DFT results

r²SCAN predicts that a 2D sheet of Sb₂Te₃ has a computed band gap of 0.86 eV.
PBEsol predicts that Hf₃Co₂Zr₂Si₅ [Pmm2, No. 25] has a computed band gap of 0.00 eV.